Calculated properties

triclinic C$_{12}$H$_{22}$CdCl$_{2}$N$_{4}$S$_{2}$ (#2); HSE; theoretical minimum direct band gap 5.04 eV; theoretical E$_{g}$ (with SOC) 5.00 eV
Cs3Mo2O8H (C2/m); HSE; theoretical minimum direct band gap 5.89 eV; theoretical E$_{g}$ (with SOC) 5.82 eV
orthorhombic SrCuScTe$_{3}$ (strontium copper scandium telluride) (#63); HSE; theoretical minimum direct band gap 1.22 eV; theoretical E$_{g}$ (with SOC) 0.66 eV; theoretical lowest direct bandgap including spin-orbit interaction 0.99 eV
triclinic C$_{16}$H$_{14}$N$_{4}$NiO$_{6}$S$_{4}$ (#2); HSE; theoretical minimum direct band gap 2.42 eV; theoretical E$_{g}$ (with SOC) 2.39 eV
orthorhombic Pm$_{2}$UO$_{6}$ (promethium uranium oxide) (#71); r²SCAN (remark: 4f levels left out); theoretical minimum direct band gap 1.99 eV; theoretical E$_{g}$ (with SOC) 1.80 eV; theoretical lowest direct bandgap including spin-orbit interaction 1.86 eV
monoclinic C$_{5}$H$_{6}$BiCl$_{4}$N (#9); r2SCAN+rVV10; theoretical minimum direct band gap 3.25 eV; theoretical E$_{g}$ (with SOC) 2.99 eV
NaTl3In2Cl6 (C2/m); HSE; theoretical minimum direct band gap 2.35 eV; theoretical E$_{g}$ (with SOC) 2.21 eV; theoretical lowest direct bandgap including spin-orbit interaction 2.21 eV
monoclinic Ba4 Br2 Ge1 Se1 (#10); HSE; theoretical minimum direct band gap 0.22 eV; theoretical E$_{g}$ (with SOC) 0.21 eV; theoretical lowest direct bandgap including spin-orbit interaction 0.21 eV